compound & system & functional & remark & result \\
\hline
a free-standing (011) film of 12 cation layers cut from polar orthorhombic (Pca21) Hf0.5Zr0.5O2 & polar axis c, Hf and Zr in alternate planes, with 1 × (OH⁻ added on the positive face and H⁺ added on the negative face) per 37 Å² cell & r2SCAN+rVV10 & not checked against measurements & cation interlayer relaxation Δd_7,8 vs. bulk (counted from the P+ surface) -0.4 %; cation interlayer relaxation Δd_8,9 vs. bulk (counted from the P+ surface) 0.8 %; cation interlayer relaxation Δd_9,10 vs. bulk (counted from the P+ surface) -1.4 %; cation interlayer relaxation Δd_10,11 vs. bulk (counted from the P+ surface) 4.2 %; cation interlayer relaxation Δd_11,12 vs. bulk (counted from the P+ surface) -9.3 % \\
a free-standing (011) film of 12 cation layers cut from polar orthorhombic (Pca21) HfO2 & polar axis c, with 1 × (F⁻ added on the positive face and O replaced by F on the negative face) per 37 Å² cell & r2SCAN+rVV10 & not checked against measurements & cation interlayer relaxation Δd_7,8 vs. bulk (counted from the P+ surface) -0.4 %; cation interlayer relaxation Δd_8,9 vs. bulk (counted from the P+ surface) 0.8 %; cation interlayer relaxation Δd_9,10 vs. bulk (counted from the P+ surface) -1.2 %; cation interlayer relaxation Δd_10,11 vs. bulk (counted from the P+ surface) 4.4 %; cation interlayer relaxation Δd_11,12 vs. bulk (counted from the P+ surface) -9.6 % \\
free-standing ZrO₂ slab (parent phase: polar orthorhombic Pca21, orientation: (111), cation layers: 10) & Ps along c, 1 × (F⁻ adsorbed on the + face, F replacing O on the − face) per cell of area 46 Å² & r2SCAN+rVV10 & not checked against measurements & cation interlayer relaxation Δd_7,8 vs. bulk (counted from the P+ surface) 0.0 %; cation interlayer relaxation Δd_8,9 vs. bulk (counted from the P+ surface) 0.2 %; cation interlayer relaxation Δd_9,10 vs. bulk (counted from the P+ surface) -0.4 % \\